Calculated properties

DFT-r2SCAN predicts that CHf$_{6}$ (P-3m1, No. 164) has an enthalpy of formation of -0.31 eV atom⁻¹. DFT-r2SCAN predicts that Y2ZrN3 (C2/m) has an enthalpy of formation of -1.97 eV atom⁻¹.